We ran PET-OMat-S+D3(BJ) (machine-learned potential) on a sheet of Sn3MgO4 (Amm2) (1 layer) and found that its cleavage energy is 0.42 J/m².